We ran r2SCAN on t-HfO$_2$ (P42/nmc) (in-plane lattice fixed to the polar phase's (111) plane at +1% biaxial strain, most stable orientation of this phase) (remark: not checked against measurements) and found that its ε$_∞$ (mean) is 4.72.

When the tetragonal polymorph of ZrO$_2$ (P42/nmc) with titanium replacing 6.25% of the host cations (-1% biaxial strain relative to the polar phase's (111) plane, lowest-energy orientation for this phase, one Zr$_{30}$Ti$_2$O$_{64}$ SQS cell) is calculated with r2SCAN+rVV10 (remark: not checked against measurements), the ε$_∞$ (mean) is 5.15.

When Hf$_{0.5}$Zr$_{0.5}$O$_2$ (polar orthorhombic, Pca2_1) co-doped with La on 3.12% and Gd on 3.12% of cation sites, with charge-compensating vacancies on 1.56% of the O sublattice (no applied stress, one SQS realization with cell contents Hf$_{15}$Zr$_{15}$LaGdO$_{63}$) is calculated with r2SCAN+rVV10 (remark: not checked against measurements), the ε$_∞$ (mean) is 4.86.

We ran r2SCAN+rVV10 on monoclinic HfO$_2$ of space group P21/c doped with La (6.25% of cation sites) and Y (6.25% of cation sites), compensated by vacancies on 3.12% of O sites (no applied stress, one SQS realization with cell contents Hf$_{28}$La$_2$Y$_2$O$_{62}$) (remark: not checked against measurements) and found that its ε$_∞$ (mean) is 4.52.

We ran HSE06 on tetragonal (P42/nmc) Hf0.5Zr0.5O2 with Cr on 6.25% of the cation sites and compensating vacancies on 1.56% of the O sites (stress-free, one quasi-random Hf15Zr15Cr2O63 cell) (remark: not checked against measurements; the tetragonal cell is distorted, and is tetragonal only on average) and found that its ε$_∞$ (mean) is 4.54.

When tetragonal P42/nmc HfO$_2$ with Si and Ti substituting 3.12% and 3.12% of the cations, respectively (no applied stress, one SQS realization with cell contents Hf$_{30}$SiTiO$_{64}$) is calculated with LDA (remark: not checked against measurements; the tetragonal cell is distorted, and is tetragonal only on average), the ε$_∞$ (mean) is 5.18.

We ran r2SCAN on tetragonal (P42/nmc) HfO2 with Ca on 3.12% of the cation sites and compensating vacancies on 1.56% of the O sites (clamped to the polar phase's (111) plane at -3% biaxial strain, in its own lowest orientation, one quasi-random Hf31CaO63 cell) (remark: not checked against measurements; the tetragonal cell is distorted, and is tetragonal only on average) and found that its ε$_∞$ (mean) is 4.53.

When the tetragonal polymorph of Hf$_{0.5}$Zr$_{0.5}$O$_2$ (P42/nmc) with silicon replacing 3.12% of the host cations (no applied stress, one SQS realization with cell contents Zr$_{16}$Hf$_{15}$SiO$_{64}$) is calculated with HSE06 (remark: not checked against measurements; the tetragonal cell is distorted, and is tetragonal only on average), the ε$_∞$ (mean) is 4.51.